DFT results

We ran ωB97X-D3(BJ) on gaseous Cu(nacnac)(N2)⁺ (doublet, cation of: (N,N'-dimethyl-2,4-pentanediiminato)(dinitrogen)copper) and found that its zero-point energy is 5.480 eV.

When Pt in place of one Ni atom in the top plane of the ferromagnetic Ni(111) surface is calculated with BEEF-vdW on rescaled rev-vdW-DF2 geometries (remark: the same calculation in rev-vdW-DF2 missed its lab check on pure metals), the substitution energy (Pt taken from solid Pt, Ni returned to ferromagnetic solid Ni) is -0.52 eV and the segregation energy (from the like site 4.0 Å deep, negative if this site is favored) is -0.40 eV.

We ran r²SCAN on an O atom (bonded to 1 Ga and 2 Zn; 3.50 Å from the defect) at an O vacancy holding one H (charge -1; as H on metal; the missing O was bonded to 1 In, 1 Ga and 1 Zn; nearest metals Ga at 1.8 Å, Zn at 2.1 Å, In at 2.6 Å, Zn at 3.0 Å and Ga at 3.2 Å) in amorphous multicomponent oxide with In, Ga and Zn cations in a mole ratio of 1:2:1 (remark: not checked against measurements; a learned potential made the glass; it may ionize in a larger cell; metals trap two of the electrons, and in HSE06 such forms are almost never as stable as charge +1; without the cell's charged background, about 0.2 eV higher per unit of positive charge; with the core hole its sign may differ) and found that its initial-state O 1s binding-energy shift (relative to its element's mean in the defect-free film) is -0.54 eV and its initial-state O 1s binding-energy shift (relative to the same atom without the defect) is -0.05 eV.

We ran ωB97M-V//PBE0-D3(BJ) on the gas-phase reaction CF2C(OH)CHC(CF3)OH → CF2CCHC(CF3)O + H2O (remark: not checked against measurements) and found that its reaction enthalpy at 298 K is 117.5 kJ/mol.

We ran PBEsol on r2SCAN+rVV10 geometries on a slab model of the orthorhombic Pca21 Hf₀.₅Zr₀.₅O₂ (011) surface (free-standing, 8 cation layers) (polar axis c, Hf and Zr in alternate planes, with 1 × (O replaced by N on the positive face and H⁺ added on the negative face) per 37 Å² cell) (remark: not checked against measurements; the bare film is only metastable) and found that its energy change from the bare film (per pair of charges put on the faces, taking up NH3 and giving off H2O, negative if favorable) is 0.367 eV.

We ran PBEsol on HSE06 geometries on Al on Ge's site next to interstitial H in α-quartz GeO2 in P3121 (charge +1, spin 1/2, about C1 symmetry, nucleus: Ge with 4 O at 1.73 to 1.75 Å, 4.02 Å from the atom with the most spin) (remark: HSE06, which gave the structure, may spread the hole too far) and found that its quadrupole coupling eQVzz/h of ⁷³Ge is 10.2 MHz and its net spin on the atom (in its Voronoi cell) is -0.001 electrons.

When the aqueous cleavage of the Si-Cl bond of Si(SiH3)3-Cl (a cluster model of silicon after a halogen's etch) by F⁻ (1 further explicit water, etchant at 1 mol/L, associative path) is calculated with r2SCAN-D4/SMD//B3LYP-D4 (remark: this method missed its lab check; no saddle was found, so a constrained structure stands in for it; with so few waters the separated reactants lie too high, so the etchant seems too reactive), the Gibbs energy of the first transition state relative to the separated reactants (Si-F forms, 25 °C) is 21.5 kJ/mol and the Gibbs energy of the second transition state relative to the separated reactants (Si-Cl breaks, 25 °C) is -60.5 kJ/mol.

When an O atom (bonded to 2 In and 1 Ga; 3.78 Å from the defect) at an O vacancy holding two H (charge +2; as one H on metal and a hydroxyl; the missing O was bonded to 2 In and 2 Ga; nearest metals Ga at 1.7 Å, In at 2.3 Å, In at 2.4 Å, Ga at 2.6 Å and In at 3.5 Å) in amorphous multicomponent oxide with In, Ga and Zn cations in a mole ratio of 3:2:1 is calculated with r²SCAN (remark: not checked against measurements; a learned potential made the glass; without the cell's charged background, about 0.2 eV higher per unit of positive charge; with the core hole its sign may differ), the initial-state O 1s binding-energy shift (relative to its element's mean in the defect-free film) is -0.58 eV and the initial-state O 1s binding-energy shift (relative to the same atom without the defect) is 0.18 eV.

We ran transition-state theory on r2SCAN+rVV10 on one NO molecule in amorphous TiSi₂O₆ network (at one cell's bottleneck, in a ring of 7 Si and 7 O atoms, centred 1.76 Å from the nearest atom of the undisturbed glass, closest contact N to O 2.48 Å) (remark: not checked against measurements; a learned potential made the glass; the search can miss sites where the gas takes an electron or reacts; uncertain by an order of magnitude or more; a real film may be far more permeable) and found that its log10 of the permeability in mol/(m s Pa) (that cell's, dilute gas, 200 °C) is -22.6, its log10 of the permeability in mol/(m s Pa) (that cell's, dilute gas, 400 °C) is -20.5 and its log10 of the permeability in mol/(m s Pa) (that cell's, dilute gas, 900 °C) is -18.2.

When the aqueous cleavage of the Al-O bond of [Al(OH)3-OSi(OH)3]⁻ (a cluster model of a silicate of Al) by water (3 further explicit waters, in pure water, hydrolysis) is calculated with LC-ωPBE-D3(BJ)/SMD//B3LYP-D4 (remark: this method missed its lab check; includes the metal's uptake of water; the metal may hold too few waters; forms with a further bridge, which can be much lower, were left out), the Gibbs energy of the transition state relative to the separated reactants (Al-O breaks, 25 °C) is 57.7 kJ/mol.

When Mo on Zn's site in wurtzite ZnO in P63mc (charge +3, spin 1/2, about Cs symmetry, nucleus: Zn with 4 O at 1.95 to 2.09 Å, 3.46 Å from the atom with the most spin, mean of 2 alike) is calculated with r2SCAN on HSE06 geometries (remark: the isotropic part lacks core polarization), the isotropic ⁶⁷Zn hyperfine coupling a is 12.0 MHz and the axial ⁶⁷Zn hyperfine coupling b (A∥ = a + 2b) is 0.68 MHz.

When the Ge–Ge complex (Ge_{Zr}–Ge_{Zr}) in monoclinic zirconia in #14 (most favourable atomic arrangement for each defect charge) is calculated with DD-r2SCAN (remark: the supercell may bias an open shell's anisotropy; not checked against measurements), the lowest principal value of the elastic dipole (positive if it expands the crystal) (charge +1, Fermi level at the valence band top) is -29.4 eV, the middle principal value of the elastic dipole (positive if it expands the crystal) (charge +1, Fermi level at the valence band top) is -14.7 eV and the highest principal value of the elastic dipole (positive if it expands the crystal) (charge +1, Fermi level at the valence band top) is 3.5 eV.

When an adjacent Nb-on-W and C-on-S substitution pair in suspended monolayer 2H-WS₂ is calculated with r2SCAN+rVV10 (remark: such values missed their lab check), the transition level above valence band (+1/0) is -0.20 eV, the transition level below conduction band (+1/0) is 2.18 eV, the transition level relative to the vacuum level (+1/0) is -6.16 eV, the transition level above valence band (0/-1) is 0.69 eV, the transition level below conduction band (0/-1) is 1.29 eV and the transition level relative to the vacuum level (0/-1) is -5.27 eV.

When polar orthorhombic Hf₀.₅Zr₀.₅O₂ (space group 29) with cation-site Sr at 3.12% and compensating O vacancies on 1.56% of the O sublattice (coherent with the (111) plane of the polar phase at -2% biaxial strain, in its own most stable orientation, one SQS supercell (Zr₁₆Hf₁₅SrO₆₃)) is calculated with r2SCAN+rVV10, the mean Bader charge of Sr is 1.59 e, the mean Bader charge of Hf is 2.72 e, the mean Bader charge of Zr is 2.68 e and the mean Bader charge of O is -1.35 e.

We ran B2GP-PLYP-D3(BJ)//ωB97X-D3(BJ) on gas-phase dissociative attachment (e + Mn(CF₃)(CO)₅ → CF₃ + Mn(CO)₅⁻) (remark: not checked against measurements; the double hybrid and the other functionals disagree) and found that its thermochemical threshold energy at 0 K is -1.73 eV.

When the aqueous conversion of [Bi(NO3)(OH)(H2O)5]⁺ (distorted pentagonal bipyramidal, singlet, ligand bound by 1 O) to [Bi(NO3)(OH)(H2O)3]⁺ (square pyramidal, singlet, ligand bound by 1 O) (balanced by liquid water; ligand, in any protonation state: nitrate) is calculated with ωB97M-V/SMD//B3LYP-D4 with no outer waters (remark: not checked against measurements), the standard Gibbs energy change at 25 °C is -7.5 kJ/mol.

When amorphous Si₂N₂O with one added Ge atom (midgap Fermi level) is calculated with r2SCAN+rVV10 on r2SCAN geometries (remark: not checked against measurements; a learned potential made the glass; no lower charge was tried; the guest binds to a flaw of the glass in some cells), the most stable charge state is 0.00 e.

When the reaction H(g) + SiH2Cl* → SiH2* + HCl(g) (abstraction by a radical) at a surface Si atom on 4H-SiC(0001) with all other sites capped by H (co-adsorbed H on an adjacent Si, slab supercell with 0.98 nm² surface area per side) is calculated with r2SCAN+rVV10 (remark: this method missed its lab check on barriers), the activation barrier (from the adsorbed state) is 0.31 eV, the transition-state energy (relative to the separated reactants) is 0.29 eV, the reverse barrier (from the adsorbed products) is 0.61 eV and the overall barrier (largest rise from any state to a later one, desorption included) is 0.31 eV.

When an O atom (bonded to 2 In and 2 Zn; 3.30 Å from the defect) at an O vacancy (charge 0; the missing O was bonded to 3 In; nearest metals In at 1.3 Å, In at 1.7 Å, In at 3.4 Å, Zn at 3.5 Å and In at 3.5 Å) in a-InZnO (In:Zn = 2:1) is calculated with r²SCAN (remark: such values missed their lab check; a learned potential made the glass; the structure isn't a minimum in HSE06; it may ionize in a larger cell; includes a lasting rearrangement of the glass), the quadrupole coupling C_Q of ¹⁷O is -2.33 MHz and the field-gradient asymmetry η is 0.16.

We ran r2SCAN-D4/SMD//B3LYP-D4 with no outer waters on the aqueous conversion of [Mg(C2H5O7P2)(H2O)4]⁻ (octahedral, singlet, ligand bound by 2 phosphoryl O, protonated at alcohol O and phosphoryl O) to [Mg(C2H5O7P2)(H2O)4]⁻ (octahedral, singlet, ligand bound by 1 alcohol OH and 1 phosphoryl O, protonated at coordinated alcohol O and phosphoryl O) (ligand, in any protonation state: 1-hydroxyethane-1,1-diphosphonate) (remark: not checked against measurements) and found that its standard Gibbs energy change at 25 °C is 8.8 kJ/mol.

We ran rev-vdW-DF2 on an ordered monolayer of the thiol C6H6S (R-SH → RS* + H*, R = phenyl, H* on a surface anion) on unfunctionalized RuO₂(110) (coverage 5.1 molecules nm⁻², 2 per surface cell) (remark: not checked against measurements; r2SCAN+rVV10's magnetism here may be an artefact; without spin, though the layer may be magnetic) and found that its reaction energy per molecule (from the uncoated surface and the gas, negative if favourable) is -1.95 eV and its reaction energy per area (from the uncoated surface and the gas, negative if favourable) is -9.9 eV/nm².

When Hf on Si's site next to interstitial F in α-quartz SiO2 in P3221 (net spin 1 μB at charge 0 and 0 μB at charge -1, in a metastable form at charge 0) is calculated with DD-r2SCAN, the mass-weighted displacement ΔQ between the charge states (0/-1) is 3.91 amu^½ Å and the largest displacement of an atom between the charge states (0/-1) is 0.34 Å.

We ran r²SCAN on a Ga atom (bonded to 4 O; 3.90 Å from the defect) at an O vacancy holding two H (charge +2; as one H on metal and a hydroxyl; the missing O was bonded to 3 Ga and 1 Zn; nearest metals Ga at 1.8 Å, Ga at 2.0 Å, Ga at 2.4 Å, Zn at 2.7 Å and Ga at 3.5 Å) in amorphous In-Ga-Zn oxide (In:Ga:Zn = 1:4:1) (remark: not checked against measurements; a learned potential made the glass; without the cell's charged background, about 0.2 eV higher per unit of positive charge; with the core hole its sign may differ) and found that its initial-state Ga 1s binding-energy shift (relative to its element's mean in the defect-free film) is 0.66 eV and its initial-state Ga 1s binding-energy shift (relative to the same atom without the defect) is 0.39 eV.

When the third transition state in the aqueous cleavage of the Ge-O bond of Ge(OH)3-OGe(OH)3 (a cluster model of GeO2) by oxalic acid (3 further explicit waters, etchant at 1 mol/L, associative path; at this point: Ge-O forms and H transfer) is calculated with ωB97M-V/SMD//B3LYP-D4, the Ge-O Wiberg bond order (bond to the leaving group) is 0.66, the intrinsic atomic orbital charge on the central Ge is 1.72 e, the intrinsic atomic orbital charge on the leaving O is -0.94 e and the Ge-O Wiberg bond order (forming bond) is 0.17.

When Ca/Ge co-substituted AlN in the layered hexagonal phase, kept flat, with cation-site fractions of 16.7% and 16.7%, respectively (zero pressure, one Al₃₂Ca₈Ge₈N₄₈ SQS) is calculated with r2SCAN+rVV10, the effective coordination number of Al is 4.3, the mean bond length of Al is 1.957 Å, the effective coordination number of Ca is 4.8, the mean bond length of Ca is 2.241 Å, the effective coordination number of Ge is 4.2 and the mean bond length of Ge is 1.931 Å.

When SiH₂ on δ-Ni₂Si(100) in the b < a < c setting, Ni-terminated, precovered with Si (13.4 nm⁻²) (surface cell area 1.05 nm²) is calculated with RPBE//rev-vdW-DF2 (remark: the same calculation in rev-vdW-DF2 missed its lab check on clean surfaces), the formation energy (against SiH4(g) and H2(g)) is -0.20 eV and the change in adsorption energy from the clean surface (positive if weaker) is 0.56 eV.

When Zr diffusion in the Ir bulk is calculated with r²SCAN (remark: this method missed its lab check), the activation energy including any defect formation is 4.10 eV.

When an O atom (bonded to 1 Ga and 2 Zn; to 2 Ga and 1 Zn without the defect; 3.95 Å from the defect) at an O vacancy (charge +2; the missing O was bonded to 3 Ga; nearest metals Ga at 1.7 Å, Ga at 1.9 Å, Ga at 2.5 Å, Ga at 3.3 Å and Zn at 3.3 Å) in a-GaZnO (Ga:Zn = 2:1) is calculated with HSE06 on r2SCAN geometries (remark: such values missed their lab check; a learned potential made the glass; includes a lasting rearrangement of the glass), the quadrupole coupling C_Q of ¹⁷O is 5.85 MHz.

When the Ti interstitial (Tiᵢ) in cubic gallium arsenide (net charge +1, spin state S = 3/2, defect symmetry ~Td) is calculated with DD-PBE0 on HSE06 geometries, the net spin on all the As atoms is 0.64 electrons, the net spin on all the Ga atoms is 0.41 electrons and the net spin on all the Ti atoms is 1.96 electrons.

When SiI₃N(CH₃)₂* → SiI₂N(CH₃)₂* + I* on Si-terminated HfSi(210) (b < c < a) is calculated with r2SCAN+rVV10//rev-vdW-DF2 (remark: not checked against measurements; an adsorbate has partly split), the reaction energy (each species adsorbed separately) is -1.15 eV.

When the recoil ejection of Br from the surface of initially bare Si(100), with buckled dimers (p(2×2)), then modified (added Br: 10.2 per nm²) (kick along the outward normal to the Br atom, which has 1 Br-Si bond to the surface and is outermost, 1.18 nm² cell at 0 K, one trajectory after a recoil of 3.014 eV, the departing fragment being the kicked atoms with any ligands that hung on them, less any that have broken away) is calculated with r2SCAN molecular dynamics, the force pulling the departing fragment back (at 21.94 fs) is 1.55 eV/Å, the force pulling the departing fragment back (at 41.2 fs) is 1.85 eV/Å, the force pulling the departing fragment back (at 72.99 fs) is 1.10 eV/Å, the force pulling the departing fragment back (at 112.74 fs) is 1.45 eV/Å, the force pulling the departing fragment back (at 220.06 fs) is -0.14 eV/Å and the force pulling the departing fragment back (at 295.57 fs) is 0.57 eV/Å.

We ran HSE06-D3//r2SCAN+rVV10 on HfCp(NMe2)3 adsorbed on fluorinated bixbyite In2O3(111), with 3.4 bridging F per nm² (molecular adsorption, coverage 0.56 nm⁻²) (remark: not checked against measurements; a bond of the surface opens) and found that its adsorption energy (negative if bound) is -2.61 eV.